{"compound": "PtCuAu", "space_group": "Cmcm", "method": "r2SCAN", "bare intraband plasma frequency ħω_p [eV]": 6.50, "smallest principal Drude plasma energy ħω_p [eV]": 6.16, "lowest plasmon excitation energy [eV]": 22.44, "localised surface plasmon Q factor (−ε1/ε2) for 633 nm light": 0.51, "percentage of solar radiation absorbed by an opaque slab [%]": 31, "light transmittance τv of a 10 nm layer [%]": 25}
{"compound": "HoWC₂", "space_group": "Pnma", "method": "r2SCAN", "bare intraband plasma frequency ħω_p [eV]": 3.31, "smallest principal Drude plasma energy ħω_p [eV]": 2.52, "lowest plasmon excitation energy [eV]": 17.27, "percentage of solar radiation absorbed by an opaque slab [%]": 50, "light transmittance τv of a 10 nm layer [%]": 26, "spectral width of the indefinite-permittivity range [eV]": 0.00}
{"compound": "MnPt2Au", "space_group": "P4/mmm", "method": "r2SCAN", "bare intraband plasma frequency ħω_p [eV]": 5.57, "smallest principal Drude plasma energy ħω_p [eV]": 5.28, "lowest plasmon excitation energy [eV]": 21.81, "percentage of solar radiation absorbed by an opaque slab [%]": 38, "light transmittance τv of a 10 nm layer [%]": 13, "spectral width of the indefinite-permittivity range [eV]": 0.00}
{"compound": "MgCu5In2", "space_group": "P4/mmm", "method": "r2SCAN", "bare intraband plasma frequency ħω_p [eV]": 8.03, "smallest principal Drude plasma energy ħω_p [eV]": 7.73, "lowest plasmon excitation energy [eV]": 12.60, "percentage of solar radiation absorbed by an opaque slab [%]": 27, "light transmittance τv of a 10 nm layer [%]": 26, "spectral width of the indefinite-permittivity range [eV]": 0.00}
{"compound": "Y₂AlSn₂", "space_group": "P4/mbm", "method": "r2SCAN", "bare intraband plasma frequency ħω_p [eV]": 3.26, "lowest plasmon excitation energy [eV]": 14.02, "percentage of solar radiation absorbed by an opaque slab [%]": 44, "light transmittance τv of a 10 nm layer [%]": 17, "spectral width of the indefinite-permittivity range [eV]": 0.00, "interband ε2 averaged over 800–2500 nm": 29}
{"compound": "Zr3Ir2AuZn3", "space_group": "P-62m", "method": "r2SCAN", "bare intraband plasma frequency ħω_p [eV]": 3.20, "smallest principal Drude plasma energy ħω_p [eV]": 2.79, "lowest plasmon excitation energy [eV]": 13.53, "percentage of solar radiation absorbed by an opaque slab [%]": 42, "light transmittance τv of a 10 nm layer [%]": 18, "spectral width of the indefinite-permittivity range [eV]": 0.00}
{"compound": "La₂AsS", "space_group": "R3̄m", "method": "r2SCAN+rVV10", "bare intraband plasma frequency ħω_p [eV]": 4.21, "smallest principal Drude plasma energy ħω_p [eV]": 4.06, "lowest plasmon excitation energy [eV]": 1.51, "transparency bandwidth above the plasmon resonance [eV]": 0.44, "percentage of solar radiation absorbed by an opaque slab [%]": 57, "light transmittance τv of a 10 nm layer [%]": 66}
{"compound": "TiPd₈Al₂", "space_group": "Immm", "method": "r2SCAN", "bare intraband plasma frequency ħω_p [eV]": 3.92, "smallest principal Drude plasma energy ħω_p [eV]": 3.39, "localised surface plasmon Q factor (−ε1/ε2) for 633 nm light": 0.07, "percentage of solar radiation absorbed by an opaque slab [%]": 38, "light transmittance τv of a 10 nm layer [%]": 15, "spectral width of the indefinite-permittivity range [eV]": 0.00}
{"compound": "Ba4AuBi2", "space_group": "R-3m", "method": "r2SCAN+rVV10", "bare intraband plasma frequency ħω_p [eV]": 1.96, "lowest plasmon excitation energy [eV]": 9.08, "percentage of solar radiation absorbed by an opaque slab [%]": 64, "light transmittance τv of a 10 nm layer [%]": 33, "spectral width of the indefinite-permittivity range [eV]": 0.00, "interband ε2 averaged over 800–2500 nm": 6.3}
{"compound": "Pt₂Zn₃Sn₂", "space_group": "P6₃/mmc", "method": "r2SCAN", "bare intraband plasma frequency ħω_p [eV]": 5.70, "smallest principal Drude plasma energy ħω_p [eV]": 4.45, "lowest plasmon excitation energy [eV]": 14.37, "localised surface plasmon Q factor (−ε1/ε2) for 633 nm light": 0.20, "percentage of solar radiation absorbed by an opaque slab [%]": 37, "light transmittance τv of a 10 nm layer [%]": 26}
{"compound": "Sr2Au3Bi", "space_group": "Fmmm", "method": "r2SCAN", "bare intraband plasma frequency ħω_p [eV]": 3.09, "smallest principal Drude plasma energy ħω_p [eV]": 0.77, "lowest plasmon excitation energy [eV]": 8.97, "localised surface plasmon Q factor (−ε1/ε2) for 633 nm light": 0.26, "percentage of solar radiation absorbed by an opaque slab [%]": 50, "light transmittance τv of a 10 nm layer [%]": 38}
{"compound": "SrMg₂RuGa", "space_group": "P4/mmm", "method": "r2SCAN", "bare intraband plasma frequency ħω_p [eV]": 4.02, "smallest principal Drude plasma energy ħω_p [eV]": 3.74, "lowest plasmon excitation energy [eV]": 11.52, "interband absorption edge [eV]": 0.38, "percentage of solar radiation absorbed by an opaque slab [%]": 59, "light transmittance τv of a 10 nm layer [%]": 39}